First-principles data

compound; space group; functional; result
AgCoF6; P-1, #2; r²SCAN+U+rVV10; "electrons per atom (filled shells, Ag 4d) 8.9; band centre from the valence band top (filled shells, Ag 4d) -3.42 eV; electrons per atom (filled shells, Co 3d) 6.6; band centre from the valence band top (filled shells, Co 3d) -4.65 eV; electrons per atom (filled shells, F 2p) 5.6; band centre from the valence band top (filled shells, F 2p) -2.90 eV"
Ni2Fe3Nb(PO4)6; R3, #146; r²SCAN+U; "electrons per atom (filled shells, Ni 3d) 8.2; band centre from the valence band top (filled shells, Ni 3d) -2.88 eV; electrons per atom (filled shells, Fe 3d) 5.6; band centre from the valence band top (filled shells, Fe 3d) -5.54 eV; electrons per atom (filled shells, Nb 4d) 2.5; band centre from the valence band top (filled shells, Nb 4d) -4.98 eV"
CoRuZnSn; F-43m, #216; r2SCAN meta-GGA; "electrons per atom (filled shells, Sn 5s) 1.3; band centre from the Fermi level (filled shells, Sn 5s) -8.70 eV; electrons per atom (filled shells, Sn 5p) 3.0; band centre from the Fermi level (filled shells, Sn 5p) -4.29 eV"
La3NbO7; C2221, #20; r2SCAN meta-GGA; "electrons per atom (filled shells, La 5d) 1.1; band centre from the valence band top (filled shells, La 5d) -2.06 eV; electrons per atom (filled shells, La 4f) 0.2; band centre from the valence band top (filled shells, La 4f) -1.04 eV; electrons per atom (filled shells, Nb 4d) 2.5; band centre from the valence band top (filled shells, Nb 4d) -3.35 eV"
Hf2BBi; P63/mmc, #194; r2SCAN meta-GGA; "electrons per atom (filled shells, Bi 6p) 3.4; band centre from the Fermi level (filled shells, Bi 6p) -3.35 eV"
CrPuO3; Pnma, #62; r²SCAN+U; "electrons per atom (filled shells, O 2p) 4.9; band centre from the valence band top (filled shells, O 2p) -4.65 eV"
C10H8N8Pt; C2/c, #15; r²SCAN+rVV10; "electrons per atom (filled shells, Pt 5d) 8.4; band centre from the valence band top (filled shells, Pt 5d) -2.05 eV; electrons per atom (filled shells, C 2p) 2.6; band centre from the valence band top (filled shells, C 2p) -5.50 eV; electrons per atom (filled shells, N 2p) 3.2; band centre from the valence band top (filled shells, N 2p) -5.11 eV"
CsPtNpO6; Imma, #74; r2SCAN meta-GGA; "electrons per atom (filled shells, Np 5f) 3.6; band centre from the Fermi level (filled shells, Np 5f) -2.04 eV; electrons per atom (filled shells, O 2p) 4.6; band centre from the Fermi level (filled shells, O 2p) -3.00 eV"
C18H18N2O2; P-1, #2; r²SCAN+rVV10; "electrons per atom (filled shells, C 2p) 2.8; band centre from the valence band top (filled shells, C 2p) -4.82 eV; electrons per atom (filled shells, H 1s) 0.7; band centre from the valence band top (filled shells, H 1s) -5.55 eV; electrons per atom (filled shells, O 2p) 4.7; band centre from the valence band top (filled shells, O 2p) -3.11 eV"
V6PtIn; Pm-3, #200; r2SCAN meta-GGA; "electrons per atom (filled shells, V 3d) 4.0; band centre from the Fermi level (filled shells, V 3d) -1.56 eV; electrons per atom (filled shells, Pt 5d) 8.8; band centre from the Fermi level (filled shells, Pt 5d) -4.59 eV; electrons per atom (filled shells, In 5s) 1.2; band centre from the Fermi level (filled shells, In 5s) -6.95 eV"
In2HfS3; P21/m, #11; r²SCAN+rVV10; "electrons per atom (filled shells, In 5s) 1.6; band centre from the Fermi level (filled shells, In 5s) -3.92 eV; electrons per atom (filled shells, In 5p) 1.2; electrons per atom (filled shells, Hf 5d) 2.6; electrons per atom (filled shells, S 3p) 4.6; band centre from the Fermi level (filled shells, S 3p) -3.81 eV"
ordered HgTe0.25Se0.75; Pmn21, #31; r²SCAN+rVV10; "electrons per atom (filled shells, Se 4p) 5.0; band centre from the Fermi level (filled shells, Se 4p) -2.70 eV"
CaBi2Sb; P4/mmm, #123; r²SCAN+rVV10; "electrons per atom (filled shells, Bi 6s) 1.9; band centre from the Fermi level (filled shells, Bi 6s) -10.97 eV; electrons per atom (filled shells, Bi 6p) 3.4; band centre from the Fermi level (filled shells, Bi 6p) -2.83 eV; electrons per atom (filled shells, Sb 5s) 1.9; band centre from the Fermi level (filled shells, Sb 5s) -9.00 eV"
CsLiPaSe3; Cmcm, #63; r²SCAN+rVV10; "electrons per atom (filled shells, Cs 5p) 6.0; band centre from the valence band top (filled shells, Cs 5p) -9.13 eV; electrons per atom (filled shells, Pa 6d) 2.4; electrons per atom (filled shells, Pa 5f) 1.8; band centre from the valence band top (filled shells, Pa 5f) -1.01 eV; electrons per atom (filled shells, Se 4p) 4.7"
GdMnGe; Pnma, #62; r2SCAN meta-GGA; "electrons per atom (filled shells, Ge 4s) 1.4; band centre from the Fermi level (filled shells, Ge 4s) -8.99 eV; electrons per atom (filled shells, Ge 4p) 3.4; band centre from the Fermi level (filled shells, Ge 4p) -2.70 eV"
Ba2InSbO; P21/m, #11; r²SCAN+rVV10; "electrons per atom (filled shells, Sb 5s) 1.7; band centre from the valence band top (filled shells, Sb 5s) -8.98 eV; electrons per atom (filled shells, Sb 5p) 4.3; band centre from the valence band top (filled shells, Sb 5p) -1.94 eV; electrons per atom (filled shells, O 2p) 5.1; band centre from the valence band top (filled shells, O 2p) -3.63 eV"
Mn4Pd7Pt; P-1; r2SCAN meta-GGA; "electrons per atom (filled shells, Mn 3d) 5.4; band centre from the Fermi level (filled shells, Mn 3d) -3.24 eV; electrons per atom (filled shells, Pd 4d) 9.4; band centre from the Fermi level (filled shells, Pd 4d) -2.91 eV; electrons per atom (filled shells, Pt 5d) 9.1; band centre from the Fermi level (filled shells, Pt 5d) -3.08 eV"
Nb5VRu2; I4/mmm, #139; r2SCAN meta-GGA; "electrons per atom (filled shells, Nb 4d) 4.2; band centre from the Fermi level (filled shells, Nb 4d) -2.37 eV; electrons per atom (filled shells, V 3d) 3.9; band centre from the Fermi level (filled shells, V 3d) -1.31 eV; electrons per atom (filled shells, Ru 4d) 7.2; band centre from the Fermi level (filled shells, Ru 4d) -3.08 eV"
La2Ni3IrSn4; P-4m2, #115; r2SCAN meta-GGA; "electrons per atom (filled shells, Ir 5d) 8.1; band centre from the Fermi level (filled shells, Ir 5d) -2.64 eV; electrons per atom (filled shells, Sn 5s) 1.4; band centre from the Fermi level (filled shells, Sn 5s) -7.83 eV; electrons per atom (filled shells, Sn 5p) 2.8; band centre from the Fermi level (filled shells, Sn 5p) -3.06 eV"
NiPdO; P4/mmm, #123; r2SCAN meta-GGA; "electrons per atom (filled shells, Ni 3d) 8.5; band centre from the Fermi level (filled shells, Ni 3d) -2.15 eV; electrons per atom (filled shells, Pd 4d) 9.2; band centre from the Fermi level (filled shells, Pd 4d) -2.34 eV; electrons per atom (filled shells, O 2p) 5.1; band centre from the Fermi level (filled shells, O 2p) -6.22 eV"
NbMnCoRu; F-43m; r2SCAN meta-GGA; "electrons per atom (filled shells, Ru 4d) 7.4; band centre from the Fermi level (filled shells, Ru 4d) -2.86 eV"
Dy4PdGa12; Im-3m, #229; r2SCAN meta-GGA; "electrons per atom (filled shells, Ga 4p) 2.0; band centre from the Fermi level (filled shells, Ga 4p) -3.48 eV"
Ca2FeGe2; C2/m, #12; r2SCAN meta-GGA; "electrons per atom (filled shells, Fe 3d) 6.7; band centre from the Fermi level (filled shells, Fe 3d) -2.74 eV; electrons per atom (filled shells, Ge 4s) 1.6; band centre from the Fermi level (filled shells, Ge 4s) -8.39 eV; electrons per atom (filled shells, Ge 4p) 3.7; band centre from the Fermi level (filled shells, Ge 4p) -2.18 eV"
Sc3HfCu2; P4/mmm, #123; r2SCAN meta-GGA; "electrons per atom (filled shells, Sc 3d) 1.9; band centre from the Fermi level (filled shells, Sc 3d) -1.61 eV; electrons per atom (filled shells, Hf 5d) 3.2; band centre from the Fermi level (filled shells, Hf 5d) -1.06 eV; electrons per atom (filled shells, Cu 3d) 9.7; band centre from the Fermi level (filled shells, Cu 3d) -3.39 eV"